Computed values

According to HSE06 on r²SCAN geometries, V-doped Si3Ge (P-4m2, 6.25% of Ge sites substituted, 7.5×10²⁰ cm⁻³) (ordered alloy, neutral dopants in a periodic supercell, undoped r2SCAN lattice parameters, without SOC) (remark: not checked against measurements) has a calculated band gap of the undoped host of 0.908 eV and a calculated gap between the doped cell's filled and empty bands (at the sampled k-points) of 0.633 eV. According to rev-vdW-DF2, SiHBr(ads) → SiH(ads) + Br(ads) on HfSi(210) (Si termination, b < c < a setting) (remark: this method missed its lab check) has an activation barrier from the adsorbed reactant of 0.04 eV. At the r2SCAN level, a Zn atom (bonded to 4 O; 3.72 Å from the defect) at an O vacancy with one H 4.0 Å away (charge -1; as H on metal; the missing O was bonded to 2 In and 1 Ga; the metals nearest to the vacant site are Zn at 1.7 Å, In at 2.0 Å, In at 2.5 Å, Zn at 3.0 Å and Ga at 3.5 Å) in amorphous InGaZnO4 (cooled at 270 K/ps) (remark: such values missed their lab check; a learned potential made the glass; it may ionize in a larger cell; metals trap two of the electrons, and in HSE06 such forms are almost never as stable as charge +1) shows a quadrupole coupling C_Q of ⁶⁷Zn of -19.4 MHz and a field-gradient asymmetry η of 0.83. At the r2SCAN level, HfO2/Ge(001) interface with a nearby oxygen vacancy (0.4 Å into the amorphous HfO2 from interface 1, the upper (001) face of Ge against HfO2, at a site bonded to 2 Ge + 1 Hf) (remark: one site in one model; one charge is only metastable; includes a wider rearrangement of the stack; the carrier is trapped on other atoms nearby; the same calculation in HSE06 missed its lab check) shows a transition level above valence band of Ge (+1/0) of -0.29 eV. According to PBEsol, the band of the rock of NH2 bonded to Al (2 modes per cell) at the reacting site before the step N-H* + Hf(NEtMe)4 → N-Hf(NEtMe)3* + HNEtMe on AlN(10-10) passivated with one NH2 group on every outermost Al and one H atom on every outermost N (cell covering 0.9 square nanometres) (remark: less sure, as it couples to atoms that were held) has a harmonic wavenumber (intensity-weighted mean) of 733 cm-1. At the r²SCAN+rVV10 level, a surface Si atom (bonded to O and 2 C, and to O of the adsorbate; 1.2 Å below the adsorbate-free surface's top heavy atom) beside reacted EtCOOH (turned into C4H9O2 (with CH3 from the slab, on Si)) on a-SiO2 terminated by OSi(CH3)3 (2.1 nm⁻²) and OH (2.1 nm⁻²) (surface concentration Γ = 0.69 nm⁻²) (remark: one small patch, and a learned potential made the glass; the surface is metastable, as it has a lower form; other products may be lower) shows a bond length Si-O of 1.65 Å, a bond length Si-C of 1.85 Å and a bond length Si-O (to the adsorbate) of 1.64 Å. At the PBEsol ΔSCF on r²SCAN+rVV10 geometries level, a C atom (bonded to 3 H and N) of intact adsorbed HNEtMe on bare TiN(100) surface (surface concentration Γ = 0.86 nm⁻²) (remark: its lab check passed, but had no case like this; the hole is probably overscreened in this small cell) shows a core-level C 1s binding energy (from the Fermi level, calibrated to one measured line) of 286.94 eV. According to r²SCAN ΔSCF, a Ga atom (neighbours O at 1.83, 1.83 and 1.88 Å; H at 1.62 and 2.17 Å; nearest metal Ga at 3.05 Å; 1.62 Å from the defect) at an O vacancy holding two H (charge 0; as two H on metals; the missing O was bonded to 3 Ga; nearest metals Ga at 1.7 Å, Ga at 1.9 Å, Ga at 2.3 Å, Ga at 3.3 Å and Ga at 3.4 Å) in amorphous Ga-Zn oxide (Ga:Zn = 5:1) (remark: not checked against measurements; a learned potential made the glass) has a core-level Ga 2p binding-energy shift (relative to its element's mean in the defect-free film) of 0.23 eV. According to r2SCAN, Cl interstitial in an amorphous In-Zn mixed oxide (In:Zn = 1:2 by moles of metal) (charge -1, as a chloride ion, with Cl bonded to Zn at 2.34 Å, Zn at 2.40 Å, Zn at 2.45 Å, In at 2.94 Å) (remark: a learned potential made the glass; a lower form exists) has a highest harmonic wavenumber of the defect's atoms, with the host held of 250 cm-1 and a Bader charge of that Cl of -0.64 e. At the ωB97M-V/C-PCM//B3LYP-D4 level, the splitting of the Si–Si linkage in Si(SiH3)2F-SiH3 (a molecular model of silicon) by the combined action of HF and H3O⁺ in water (1 M pre-complexed etchant, +3 explicit H2O, associative route) (remark: this method missed its lab check; the change with temperature is unreliable) shows a log10 of the Eyring rate per bond in s⁻¹ (80 °C, 1 mol/L of preassociated etchant) of -11.3. At the r²SCAN+rVV10 level, a free-standing (010) slab of monoclinic (P21/c) ZrO2 with 6 cation layers (2 H2O adsorbed on each surface per 27 Å² cell) (remark: not checked against measurements; sensitive to the arrangement of H; the k-mesh can miss a band edge) shows an electron affinity (from the bulk band edge, mean of both faces) of 1.92 eV. According to HSE06, complex of one oxygen vacancy and 2 fluorine atoms near the a-SiO2/a-InGaZnO4 interface (in the amorphous SiO2, 0.3 Å away from interface 1) (remark: one site in one model; its depth differs with its charge; this method missed its lab check) has a transition level above valence band of amorphous InGaZnO4 (+1/0) of 0.77 eV. According to ωB97X-D3(BJ), gaseous V(NtBu)I3⁺ (doublet, cation of: (tert-butylimido)triiodovanadium) has a lowest Hirshfeld spin population on one I atom of 0.04 and a highest Hirshfeld spin population on one I atom of 0.50. At the DD-r²SCAN + one-dimensional multiphonon theory with HSE06 coupling level, the vacancy-Ag pair (V_Zn–Ag_Zn) in zinc monoxide (spin-polarized, total moment 1 μB at charge state -2 and 0 μB at charge state -3) (remark: the pair isn't bound at some charges; such values missed their lab check badly, and real capture can be far faster) shows a direct multiphonon capture cross-section at 300 K (electron capture at charge -2) of 4.3e-18 cm². According to r²SCAN + Kubo-Greenwood on PBEsol geometries, a random distribution of Co on the Ru sublattice of elemental ruthenium (space group P63/mmc) (concentration of 3.1 per 100 lattice sites, magnetic moments initialized parallel, no lattice vibrations, isotropic average) (remark: the extrapolation to zero broadening is over 20% unsure; may be somewhat high, as the method gives the perfect crystal a resistivity too; functionals differ widely on it; this functional tends to overestimate metals' moments) has a residual resistivity of one spin channel alone (spin parallel to the starting moments) of 19 μΩ cm and a residual resistivity of one spin channel alone (spin antiparallel to the starting moments) of 1.3 μΩ cm. According to rev-vdW-DF2, the elementary step HCOOH* → COOH* + H* on EtCp-covered Ir(111) (1.2 EtCp nm⁻²) (1.61 nm² of surface per periodic cell) (remark: this method missed its lab check on clean surfaces' barriers; any barrier to entering the layer is left out) has an energy of the transition state relative to the gas-phase reactant of -0.06 eV. At the r²SCAN on r²SCAN+rVV10 geometries level, a t-Hf0.5Zr0.5O2 (001) slab in vacuum (P42/nmc, 4 cation layers) (indices in the a, b, c = 3.6, 3.6, 5.2 Å setting, Hf/Zr alternating plane by plane, after adsorption of 2 H2O per side per 26 Å² cell) (remark: the same calculation in r2SCAN+rVV10 missed its lab check; the bare film is only metastable; it may have no barrier to the lower form; only metastable) shows an energy change from the bare film (per H2O taken up, negative if favorable) of -1.146 eV. According to r2SCAN, planar-constrained hexagonal h-AlN with 16.7% of the cations replaced by Ga and 16.7% by Y (zero pressure, one Al32Ga8Y8N48 SQS) (remark: not checked against measurements) has an energy relative to the wurtzite phase of 270.2 meV per formula unit. At the harmonic transition-state theory on RPBE//rev-vdW-DF2 level, the reaction H2* → 2 H* on Al-terminated Al3Ta(110) precovered with 21.5 H per nm² (1.4 nm² of surface per periodic cell) (remark: the layer rearranges into a higher form than its reference, and a lower one may exist; the barrier may be too high, as the path starts above the reactants' lowest state; the layer is metastable; the products may have a lower form, or attract) shows a log10 of the backward rate constant in s⁻¹ (300 °C, per site at unit coverages) of 7.6. According to harmonic transition-state theory on r²SCAN+rVV10//rev-vdW-DF2, the reaction Cu(CH3CH(CH2)CH3)* → Cu(CH3C(CH2)CH3)* + H* on Al/Cu-terminated θ-CuAl2(101) (remark: the same calculation in rev-vdW-DF2 missed its lab check on barriers; a bond is so stretched that an adsorbate may be little more than its pieces) has a log10 of the forward rate constant in s⁻¹ (200 °C) of 4.6, a log10 of the forward rate constant in s⁻¹ (300 °C) of 6.0 and a log10 of the forward rate constant in s⁻¹ (400 °C) of 7.0. According to r²SCAN with HSE06 band edges, interstitial Ru in cubic La2O3 (space group Ia-3) (remark: a lower state may be missing) has a zero phonon line (electron capture at charge +3) of 3.20 eV, a relaxation energy (electron capture at charge +3) of 0.99 eV, a mean phonon energy (electron capture at charge +3) of 48 meV, a lower bound on the Huang Rhys factor (electron capture at charge +3) of 20.6, a classical barrier to nonradiative capture (electron capture at charge +3) of 1.23 eV and an emission width at 300 K (electron capture at charge +3) of 0.60 eV. According to r2SCAN, an O atom (bonded to 2 Ga and 1 Zn; 3.72 Å from the defect) at an O vacancy with two H 2.2 and 4.7 Å away (charge +2; as one H on metal and a hydroxyl; the missing O was bonded to 2 In, 1 Ga and 1 Zn; the metals nearest to the vacant site are Zn at 2.0 Å, Ga at 2.1 Å, In at 2.5 Å, In at 2.9 Å and Ga at 3.2 Å) in amorphous In-Ga-Zn oxide (In:Ga:Zn = 1:2:1) (remark: not checked against measurements; a learned potential made the glass; without the cell's charged background, about 0.2 eV higher per unit of positive charge; with the core hole its sign may differ) has an initial-state O 1s binding-energy shift (relative to its element's mean in the defect-free film) of 0.28 eV and an initial-state O 1s binding-energy shift (relative to the same atom without the defect) of -0.06 eV. According to r2SCAN, interstitial H in amorphous In-Sc oxide (In:Sc = 5:1) (charge -1, with H bonded to In at 1.93 Å, In at 2.00 Å, and 2.42 Å from the nearest O) (remark: a learned potential made the glass; this method's wavenumbers just missed their lab check) has a highest harmonic wavenumber of H of 1453 cm-1 and a Bader charge of H of -0.50 e. At the RPBE//rev-vdW-DF2 level, CH2CCH* + O* -> CHCCH* + OH* on Rh (100) (remark: not checked against measurements) shows a reaction energy (each species adsorbed separately) of 0.15 eV.